First-principles data

At the PET-MAD-S 1.6 (machine-learned potential) level, Ta4CN2 (I4/mmm) shows a compression modulus of 245 GPa.

At the GGA-PBEsol level, ordered In0.75Al0.25Sb (Pmm2) shows a compression modulus of 45 GPa.

At the GFN1-xTB (tight binding) level, ordered Ge0.2Si0.8C (R3m) shows a compression modulus of 197 GPa.

According to rev-vdW-DF2, CdMg2O4Sn (Pm) has a compression modulus of 100 GPa.